Sb2SSeTe in No. 11 | evGW@r2SCAN | calculated lowest direct band-gap energy E_dir 0.553 eV
Sr2AuP in No. 166 | PBEsol | directionally averaged hole effective mass (harmonic mean) 0.611 m_0 | isotropic shear modulus μ (Hill approximation) 18.85 GPa | VRH Young's modulus 47.95 GPa | elastic stiffness constant C11 69.15 GPa | elastic stiffness constant C12 21.78 GPa
mercury indium selenide in No. 82 | PET-OMAD-S (machine-learned potential) | isotropic shear modulus μ (Hill approximation) 16.51 GPa | VRH Young's modulus 41.50 GPa | elastic stiffness constant C11 39.42 GPa | elastic stiffness constant C12 20.45 GPa | elastic stiffness constant C13 22.78 GPa | elastic stiffness constant C33 46.41 GPa
CaPt2Sn in P4/mmm | PBEsol | frequency of the lowest Γ-point optical mode (negative values denote imaginary frequencies) 53.76 cm^-1
Mg2CdZnO4 in No. 8 | r2SCAN+D3(BJ)-ATM | calculated E_g 1.90 eV
In5GaSe3S3 in No. 156 | r2SCAN+D3(BJ) | average electron effective mass 0.16 m_0
SrBe2N2 in No. 140, in the BaBe2N2 lattice | HSE06 | calculated lowest direct band-gap energy E_dir 2.042 eV
CsRbK2Cd4As4 in No. 12, +2.4% [001] uniaxial strain | LC-ωPBE | calculated E_g 5.25 eV
Ba2TlTaO6 in Fm-3m, +0.8% uniaxial strain along [001] | HSE06 | calculated lowest direct band-gap energy E_dir 4.264 eV | ΔE vs. the undeformed cell 0.488 meV/atom | longitudinal stress in uniaxial tension (+) or compression (−) 1.305 GPa
La3FeIn in No. 99 | HSE06 | volume 29.4 Å3/atom
AgCuCdSnSeS3 in No. 1, (010) in-plane biaxial strain of -1.5% | LDA | volume 22.2 Å3/atom
CdO in Fm-3m, -1.6% biaxial strain in the (001) plane | HSE06 | calculated E_g 0.83 eV; vs measured: unstrained CdO (Fm-3m): optical gap 2.3 eV (direct)